Calculations on Zr<sub>2</sub>Ta<sub>2</sub>NbNi (space group C2/m, no. 12) with DFT (PBEsol) yield an atomic volume of 18.2 Å³ per atom.
Calculations on Rb<sub>2</sub>CdZnF<sub>6</sub> (space group Fm-3m, no. 225) with optB88-vdW yield an atomic volume of 15.9 Å³ per atom.